Simulation summary

compound, case, functional, remark, electron affinity (EA) [eV]
Ge4NF4Cl, sheet, HSE06@PBE, doubtful, 1.90
PtSn2ZrSe8, "nanosheet, strained +2.25% along both in-plane axes", PBEsol, -, 5.60
PbO, nanosheet, r²SCAN, -, 1.74
BiSbTe3, "nanosheet, strained +1.6% along both in-plane axes", r²SCAN+rVV10, -, 4.46